Computed values

Task: estimate the r²SCAN+rVV10 result for the reaction N-H* + Hf(NMe2)4 → N-Hf(NMe2)3* + HNMe2 (Hf(NMe2)4 = tetrakis(dimethylamido)hafnium) at a full inhibitor layer of butanethiol (bound by BuSH + NH2* → C4H9S* + NH3; 3.4 per nm²), less one molecule per cell, on (NH2 + H)/Si(100)-(2×1) (1 NH2 and 1 H per dimer, all NH2 on the same side of the row) (1.18 nm² cell) (remark: an unconfirmed saddle).
Answer: shorter of the two reacting H-N distances at the TS 1.26 Å, transition-state H-N distance of the reacting pairs, longer of the two 1.33 Å, shorter of the two reacting Hf-N distances at the TS 2.24 Å and transition-state Hf-N distance of the reacting pairs, longer of the two 2.60 Å

Task: estimate the r²SCAN+rVV10 result for the reaction O-H* + ZrCp(NMe2)3 → O-Zr(C5H5)(NMe2)2* + HNMe2 (ZrCp(NMe2)3 = (cyclopentadienyl)tris(dimethylamido)zirconium) at a full inhibitor layer of butanethiol (bound by BuSH + OH* → C4H9S* + H2O; 3.3 per nm²), less one molecule per cell, on amorphous HfO2 with 6.7 OH/nm² (1.19 nm² cell) (remark: an unconfirmed saddle; one patch of a glass that a learned potential made).
Answer: r‡(H–N) for the reacting atoms 1.48 Å, r‡(Zr–O) for the reacting atoms 2.52 Å, r‡(O–H) for the reacting atoms 1.07 Å and r‡(Zr–N) for the reacting atoms 2.23 Å

Task: estimate the r²SCAN+rVV10 result for the reaction N-H* + Hf(NMe2)4 → N-Hf(NMe2)3* + HNMe2 (Hf(NMe2)4 = tetrakis(dimethylamido)hafnium) at a full inhibitor layer of 1,2-ethanedithiol (bound by ethanedithiol + NH2* → C2H5S2* + NH3; 3.4 per nm²) on a-Si3N4 with 4.3 NH2/nm² and 4.3 NH/nm² (1.16 nm² cell) (remark: an unconfirmed saddle; one patch of a glass that a learned potential made; the reference layer relaxed to a lower form; the slab has a lower form).
Answer: shorter of the two reacting H-N distances at the TS 1.05 Å, transition-state H-N distance of the reacting pairs, longer of the two 1.75 Å, shorter of the two reacting Hf-N distances at the TS 2.30 Å and transition-state Hf-N distance of the reacting pairs, longer of the two 3.13 Å

Q: What does r²SCAN+rVV10 give for the reaction [C6H5N]H* + Hf(NMe2)4 → [C6H5N]Hf(NMe2)3* + HNMe2 (Hf(NMe2)4 = tetrakis(dimethylamido)hafnium) at a full inhibitor layer of aniline (bound by aniline → C6H6N* + ½ H2; 3.7 per nm²), less one molecule per cell, on clean copper (110) surface (1.08 nm² cell)?
A: The shorter of the two reacting H-N distances at the TS is 1.18 Å, the transition-state H-N distance of the reacting pairs, longer of the two is 1.44 Å, the shorter of the two reacting Hf-N distances at the TS is 2.22 Å and the transition-state Hf-N distance of the reacting pairs, longer of the two is 3.95 Å.

Task: estimate the r²SCAN+rVV10 result for the reaction O-H* + Mn(iPr-amd)2 → O-Mn(iPr-amd)* + HiPr-amd (Mn(iPr-amd)2 = bis(N,N'-diisopropylacetamidinato)manganese) at a full inhibitor layer of (dimethylamino)trimethylsilane (bound by SiMe3(NMe2) + H* → SiC3H9* + C2H7N; 2.8 per nm²), less one molecule per cell, on amorphous SiO2 with 4.1 OH/nm² (1.45 nm² cell) (remark: one patch of a glass that a learned potential made; the slab has a lower form).
Answer: r‡(H–N) for the reacting atoms 1.49 Å, r‡(Mn–O) for the reacting atoms 2.34 Å, r‡(O–H) for the reacting atoms 1.10 Å, shorter of the two reacting Mn-N distances at the TS 2.09 Å and transition-state Mn-N distance of the reacting pairs, longer of the two 2.44 Å

Q: What does r²SCAN+rVV10 give for the reaction [C6H5N]H* + Hf(NMe2)4 → [C6H5N]Hf(NMe2)3* + HNMe2 (Hf(NMe2)4 = tetrakis(dimethylamido)hafnium) at a full inhibitor layer of aniline (bound by aniline + OH* → C6H6N* + H2O; 3.3 per nm²), less one molecule per cell, on (0001)-oriented hexagonal La2O3 with a hydroxyl-terminated surface carrying 10.0 OH sites per nm² (1.20 nm² cell) (remark: the slab has a lower form; the surface has many forms, and lower ones may exist)?
A: The shorter of the two reacting H-N distances at the TS is 1.30 Å, the transition-state H-N distance of the reacting pairs, longer of the two is 1.33 Å, the shorter of the two reacting Hf-N distances at the TS is 2.17 Å and the transition-state Hf-N distance of the reacting pairs, longer of the two is 2.46 Å.

Task: estimate the r²SCAN+rVV10 result for the reaction [C6H5N]H* + Ta(NtBu)(NMe2)3 → [C6H5N]Ta(NtBu)(NMe2)2* + HNMe2 (Ta(NtBu)(NMe2)3 = (tert-butylimido)tris(dimethylamido)tantalum) at a full inhibitor layer of aniline (bound by aniline → C6H6N* + ½ H2; 2.6 per nm²) on clean molybdenum (110) surface (1.54 nm² cell).
Answer: shorter of the two reacting H-N distances at the TS 1.31 Å, transition-state H-N distance of the reacting pairs, longer of the two 1.34 Å, shorter of the two reacting Ta-N distances at the TS 2.28 Å and transition-state Ta-N distance of the reacting pairs, longer of the two 2.43 Å

Task: estimate the r²SCAN+rVV10 result for the reaction [C6H5N]H* + Mn(iPr-amd)2 → [C6H5N]Mn(iPr-amd)* + HiPr-amd (Mn(iPr-amd)2 = bis(N,N'-diisopropylacetamidinato)manganese) at a full inhibitor layer of aniline (bound by aniline → C6H6N* + ½ H2; 4.5 per nm²), less one molecule per cell, on bare TiN(100) (1.78 nm² cell) (remark: an unconfirmed saddle).
Answer: shorter of the two reacting H-N distances at the TS 1.30 Å, transition-state H-N distance of the reacting pairs, longer of the two 1.31 Å, TS Mn–N distance (reacting, shortest of 3) 2.10 Å and longest of the 3 reacting Mn–N distances at the transition state 2.29 Å

Q: What does r²SCAN+rVV10 give for the reaction [C6H5N]H* + Ta(NMe2)5 → [C6H5N]Ta(NMe2)4* + HNMe2 (Ta(NMe2)5 = pentakis(dimethylamido)tantalum) at a full inhibitor layer of aniline (bound by aniline → C6H6N* + ½ H2; 2.7 per nm²) on clean tungsten (110) surface (1.48 nm² cell)?
A: The shorter of the two reacting H-N distances at the TS is 1.26 Å, the transition-state H-N distance of the reacting pairs, longer of the two is 1.34 Å, the shorter of the two reacting Ta-N distances at the TS is 2.20 Å and the transition-state Ta-N distance of the reacting pairs, longer of the two is 2.35 Å.

Task: estimate the r²SCAN+rVV10 result for the reaction [C6H5N]H* + Hf(NMe2)4 → [C6H5N]Hf(NMe2)3* + HNMe2 (Hf(NMe2)4 = tetrakis(dimethylamido)hafnium) at a full inhibitor layer of aniline (bound by aniline → C6H6N* + H*; 2.7 per nm²) on bare NiSi(010), in the setting Pnma, whose b is the shortest axis (1.13 nm² cell) (remark: an unconfirmed saddle; other bonds change too; the slab has a lower form).
Answer: shorter of the two reacting H-N distances at the TS 1.22 Å, transition-state H-N distance of the reacting pairs, longer of the two 1.41 Å, shorter of the two reacting Hf-N distances at the TS 2.26 Å and transition-state Hf-N distance of the reacting pairs, longer of the two 2.50 Å

Task: estimate the r²SCAN+rVV10 result for the reaction O-H* + Zr(NMe2)4 → O-Zr(NMe2)3* + HNMe2 (Zr(NMe2)4 = tetrakis(dimethylamido)zirconium) at a full inhibitor layer of acetylacetone (enol) (bound by Hacac + OH* → C5H7O2* + H2O; 3.0 per nm²) on hydroxylated monoclinic ZrO2(-111), with 4.5 bridging OH per nm² (1.33 nm² cell) (remark: the inhibitors move aside, over an unknown barrier).
Answer: r‡(H–N) for the reacting atoms 1.04 Å, r‡(Zr–O) for the reacting atoms 2.83 Å, r‡(O–H) for the reacting atoms 1.78 Å and r‡(Zr–N) for the reacting atoms 2.24 Å